Simulation summary

GGA-PBEsol gives Sr2CaO2I2 (C2/m) a ρ of 4.560 g cm⁻³, an average nearest-neighbor distance of 2.530 Å, a cell length a of 12.99 Å, a unit-cell parameter b of 4.111 Å, a c of 8.172 Å and a conventional unit-cell parameter β of 123.2 deg.
r²SCAN gives zincblende SiSn a ρ of 4.481 g cm⁻³, an average nearest-neighbor distance of 2.604 Å, a cell length a of 6.015 Å and a smallest separation between any tin atom and another atom of 2.604 Å.
r²SCAN predicts that InAl₄Sb₄As (I4̄) has a ρ of 4.492 g cm⁻³, an average nearest-neighbor distance of 2.597 Å, a cell length a of 9.713 Å, a c of 6.150 Å and an average distance from the Sb site to its 4 nearest neighbors of 2.708 Å.
GGA-PBEsol gives BaTaCoO6 (P312) a ρ of 6.111 g cm⁻³, an average nearest-neighbor distance of 1.955 Å, a cell length a of 5.117 Å, a c of 5.671 Å and an average distance from the Co site to its 6 nearest neighbors of 1.851 Å.
r2SCAN+rVV10 gives CuNCO (Cm) a ρ of 3.510 g cm⁻³, an average nearest-neighbor distance of 1.370 Å, a unit-cell parameter b of 11.27 Å, a c of 5.583 Å, a conventional unit-cell parameter β of 92.35 deg and an average distance from the Cu site to its first coordination shell of 1.940 Å.
GGA-PBEsol gives Cu₂HgAl₂S₅ (Cc) a ρ of 4.633 g cm⁻³, an average nearest-neighbor distance of 2.267 Å, a cell length a of 6.532 Å, a unit-cell parameter b of 19.16 Å, a c of 6.606 Å and a conventional unit-cell parameter β of 110.0 deg.
r2SCAN+rVV10 predicts that SnSTe (Cm) has a ρ of 5.218 g cm⁻³, an average nearest-neighbor distance of 2.642 Å, a cell length a of 27.78 Å, a unit-cell parameter b of 3.909 Å, a c of 6.673 Å and a conventional unit-cell parameter β of 102.1 deg.
HSE06+D3 gives ScGaCl₆ (C2) a ρ of 2.653 g cm⁻³, an average nearest-neighbor distance of 2.388 Å, a cell length a of 6.244 Å, a unit-cell parameter b of 10.81 Å, a c of 6.404 Å and a conventional unit-cell parameter β of 108.5 deg.
r²SCAN gives ZrGaNi₆ (P4/mmm) a ρ of 8.924 g cm⁻³, an average nearest-neighbor distance of 2.517 Å, a cell length a of 5.141 Å, a c of 3.612 Å and an average distance from the Ga site to its 12 nearest neighbors of 2.535 Å.
r²SCAN predicts that BaSr₂CaMg₄Co₄Cd₈ (I4/mmm) has a ρ of 5.419 g cm⁻³, an average nearest-neighbor distance of 2.659 Å, a cell length a of 7.098 Å, a c of 19.28 Å and an average distance from the Cd site to its 2 nearest neighbors of 2.519 Å.
HSE06+D3 predicts that SiNH₆F (R3m) has a ρ of 1.217 g cm⁻³, an average nearest-neighbor distance of 1.301 Å, a cell length a of 4.540 Å, a c of 15.40 Å and an average distance from the Si site to its 3 nearest neighbors of 1.468 Å.
r²SCAN predicts that Sr2MgBN3 (P4/mmm) has a ρ of 3.766 g cm⁻³, an average nearest-neighbor distance of 2.001 Å, a cell length a of 3.497 Å, a c of 9.102 Å and an average distance from the Mg site to its 6 nearest neighbors of 2.719 Å.